DFT results

tetragonal BaNi2Ti2O7 (I4/mmm) by PBEsol (remark: not the ground state) -> formation energy from the elements -2.28 eV atom⁻¹
Bi4TeSO12 (C222) by HSE06 -> theoretical Eg 3.30 eV
Ga2Si4O11 (P-1) by MACE-MPA-0+D3(BJ) (machine-learned potential) -> average volume per atom 13.8 Å³/atom
tetragonal InGaAsSb (P4mm), biaxially strained by +1.5% in the (001) plane by LDA -> average volume per atom 25.1 Å³/atom
monoclinic InGaSSe2 (Cc), biaxially strained by -1.5% in the (010) plane by PBEsol -> lowest Γ-point phonon frequency excluding acoustic modes (imaginary reported as negative) 45.98 cm⁻¹
Ga2B2P3Sb (R3m) by MACE-MPA-0 (machine-learned potential) -> formation energy from the elements -0.06 eV atom⁻¹
monoclinic BeZn3SeTe3 (Cm) by PET-OMAD-S (machine-learned potential) -> formation energy from the elements -0.43 eV atom⁻¹
Hf4GaSi (I422) by PBEsol -> bulk modulus K 137 GPa
tetragonal Ti3W2Ru (P4/mmm) by SevenNet-0 (machine-learned potential) -> arithmetic mean of the Voigt and Reuss shear moduli 43.24 GPa, VRH-averaged elastic modulus E 121.6 GPa, elastic modulus C11 290.2 GPa, elastic modulus C12 191.8 GPa, elastic modulus C13 177.3 GPa, elastic modulus C33 276.0 GPa
trigonal KNaTiF6 (P312), biaxially strained by +1% in the (10-10) plane by PBEsol -> average volume per atom 16.8 Å³/atom
tetragonal BaAg2F8 (I422) by MS0 -> formation energy from the elements -1.94 eV atom⁻¹
tetragonal SrZn2SiAs (I4mm) by HSE12s -> theoretical Eg 0.00 eV
Lu2Sc2S4Br3Cl (Fmm2) by r2SCAN+D3(BJ) -> theoretical density 4.490 g/cm^3, average nearest-neighbor distance ⟨dNN⟩ 2.607 Å, unit cell dimension a 7.636 Å, b lattice parameter 10.36 Å, unit cell dimension c 15.78 Å, average distance between Br and its 2 nearest neighbours 2.707 Å
trigonal CaZn2Se3 (P3m1) by optB86b-vdW -> average volume per atom 26.5 Å³/atom
tetragonal KAuC2 (P42/mmc), biaxially strained by +2.4% in the (001) plane by r2SCAN -> lowest Γ-point phonon frequency excluding acoustic modes (imaginary reported as negative) 24.89 cm⁻¹, mean high-frequency relative permittivity 3.761, orientationally averaged refractive index in the long-wavelength limit 1.939, optical anisotropy Δn (ne − no) -0.285
hexagonal TiWPt6 (P-6m2) by r2SCAN -> near-Fermi-level density of states (DOS, window half-width ≈ 0.2 eV) 0.545 states/eV per atom
YAlTe3 (P21/m) by PBEsol -> bulk modulus K 21 GPa
orthorhombic Ag2ZnSiSe3S (Pmn21) by PET-OMat-S+D3(BJ) (machine-learned potential) -> formation energy from the elements -0.38 eV atom⁻¹
rhombohedral Hf2TiN2 (R-3m) by r2SCAN -> theoretical density 11.08 g/cm^3, average nearest-neighbor distance ⟨dNN⟩ 2.199 Å, unit cell dimension a 3.149 Å, unit cell dimension c 22.66 Å, ⟨dNN⟩ (Ti site, 6-fold coordination) 2.177 Å
MgTi2Sn (P4/mmm) by optB86b-vdW -> near-Fermi-level density of states (DOS, window half-width ≈ 0.2 eV) 1.028 states/eV per atom, average band velocity magnitude at EF 3.018 10⁵ m/s
tetragonal Mg3BN3 (P4/mmm) by LMBJ -> effective mass of electrons 0.37 mₑ
tetragonal Zn2PtAg (P4/mmm) by HSE06 (remark: without LO-TO splitting) -> highest-frequency Γ mode without LO–TO splitting 190 cm⁻¹
rhombohedral AlBN2 (R3m) by PBEsol on HSE06 bands + spin-orbit coupling -> electron mobility (directional average, 300 K) 254.7 cm² V⁻¹ s⁻¹, electron mobility (⊥ c, 300 K) 222.0 cm² V⁻¹ s⁻¹, c-axis electron mobility at 300 K 320.1 cm² V⁻¹ s⁻¹
monoclinic Ba3SrZn4In4 (Pm) by PBEsol -> bulk modulus K 34 GPa
Mg2SeTe (R3m), -2.4% biaxial strain in the (0001) plane by PBEsol -> E_strain 7.797 meV/atom, average in-plane stress (σxx + σyy)/2 (tensile > 0) -1.781 GPa
cubic NbVMo2 (Fm-3m) by r2SCAN -> elastic modulus C44 51.55 GPa, VRH Poisson's ratio 0.357, longitudinal sound velocity vl (polycrystalline) 6.025 km s⁻¹, transverse acoustic velocity vT in polycrystalline form 2.844 km s⁻¹, θD from the mean sound velocity 381.9 K
CdTe, [001], [110] shear strain component = +2.25% by SCAN -> theoretical smallest direct gap 0.913 eV; vs observed: unstrained CdTe (F-43m): band gap = 1.45 eV (bulk)
orthorhombic Ga4NP2As (Pmm2), at the lattice parameters of Ga4NP2Sb by r2SCAN -> theoretical smallest direct gap 0.357 eV
Sr3In2O5Se (P4/mmm) by PBEsol -> bulk modulus K 85 GPa
rhombohedral SrMgPd2 (R-3m) by PBEsol -> average volume per atom 22.6 Å³/atom
Sc3In2AgSe8 (R3m) by r2SCAN -> formation energy from the elements -1.32 eV atom⁻¹
orthorhombic MnAlF5 (Immm), biaxially strained by +1.6% in the (100) plane by mTASK -> net spin moment 0.71 μ_B/atom